DFT results

ordered Cs₀.₅Na₁.₅S₅ in P2₁/c, No. 14, (010) facet by r²SCAN → E_surf 0.19 J/m2
Cu7Ge8Sb5S24 in P1, (11-1) surface by r²SCAN+rVV10 → E_surf 0.46 J/m2
ZrNb3Fe6Ga2 in P3m1, (10-13) surface by r²SCAN → E_surf 2.44 J/m2
CoGd in R3̄m, No. 166, (0001) facet by r²SCAN → E_surf 0.68 J/m2
Hf4CoPd11 in C2/m, (110) surface by r²SCAN → E_surf 1.97 J/m2
Fr2Te in Pnma, (111) surface by r²SCAN+rVV10 (remark: perhaps lowered by a distortion) → E_surf 0.31 J/m2
V12Al3C8 in P63/mcm, (0001) surface by r²SCAN → E_surf 2.49 J/m2
germanium monotelluride in R3m, No. 160, (0001) facet by r²SCAN+rVV10 → E_surf 0.21 J/m2
ilmenite-type SnTiO₃, (0001) facet by r²SCAN → E_surf 0.03 J/m2
CaPd3Ti4O12 in Im-3, (100) surface by r²SCAN → E_surf 2.28 J/m2
CuNi₂VTi₄ in P4/mmm, No. 123, (210) facet by r²SCAN → E_surf 2.12 J/m2
Fe₈Nb₃Zr in P3m1, No. 156, (011̄3) facet by r²SCAN → E_surf 2.59 J/m2
Zr₈C₄N₃ in C2/m, No. 12, (001) facet by r²SCAN → E_surf 1.72 J/m2
ZrTi2O2 in Cmmm, (130) surface by r²SCAN → E_surf 1.77 J/m2
MnCs₃Cl₅ in I4/mcm, No. 140, (112) facet by r²SCAN+U → E_surf 0.18 J/m2
Na₂Se₂O₇ in P1̄, No. 2, (011) facet by r²SCAN → E_surf 0.23 J/m2
MoMn₂F₇ in C222₁, No. 20, (011) facet by r²SCAN+U → E_surf 0.68 J/m2
AlMn₉Nb₃Sc₂ in Imma, No. 74, (101) facet by PBEsol → E_surf 2.87 J/m2
TiCr3Al2 in P-3m1, (11-21) surface by r²SCAN → E_surf 2.01 J/m2
ReCaSiO₅ in C2/c, No. 15, (112̄) facet by r²SCAN → E_surf 1.35 J/m2
ordered Na₀.₅Li₁.₅S in P3̄m1, No. 164, (0001) facet by r²SCAN (remark: may be polar) → E_surf 1.00 J/m2
orthorhombic BeSiN2 in Pna21, (110) surface by r²SCAN (remark: may be polar) → E_surf 2.73 J/m2
Be₃CoO in P4̄m2, No. 115, (100) facet, without spin polarization by PBEsol (remark: perhaps lowered by a distortion) → E_surf 2.38 J/m2
MoNaKO₂F₄ in P4/nmm, No. 129, (112) facet by r²SCAN+rVV10 → E_surf 0.24 J/m2